Simulation summary

rev-vdW-DF2 run on PtS6Se2Zr3 (space group P3m1, trigonal) finished: volume per atom = 22.6 Å³ per atom